| Compound | Symmetry | Case | experimental value | Theory | Result |
|---|---|---|---|---|---|
| La3BC2N | Cmcm | (201) surface | - | DFT-PBEsol | surface energy per unit area 0.95 J/m^2 |
| W2Be3Si | P63/mmc | - | - | SCAN | volumetric mass density 10.86 g/cm³; electronic density of states at the Fermi level N(EF) 0.27 per eV per atom |
| rhombohedral HfSi2P4 | R-3m, No. 166 | - | - | DFT (r2SCAN) | formation enthalpy -0.45 eV/atom |
| orthorhombic CaWO4 | Pbcn, No. 60 | - | CaWO4 (tetragonal, I41/a): bulk modulus = 77.28 GPa (295 K, adiabatic, Hill average of single-crystal elastic constants) | DFT (r2SCAN) | compression modulus 81 GPa |
| Al3PSe3 | Cmc21 | - | - | hybrid DFT (HSE06) | calculated lowest direct bandgap 2.60 eV; calculated E_gap with SO coupling 2.53 eV |
| tetragonal W2MoGeSi5 | I4mm, No. 107 | H in an interstitial position (H(i)) | - | DFT (r2SCAN) | total magnetic moment of the cell with one extra H atom relative to the pristine cell 0.00 μ_B |
| tetragonal Pb2ZrO6 | P42/mnm, No. 136 | - | - | hybrid DFT (HSE06) | calculated lowest direct bandgap 2.24 eV |
| CaY6ZrCON6 | P4/mmm | - | - | r²SCAN+rVV10 | calculated E_gap 0.00 eV |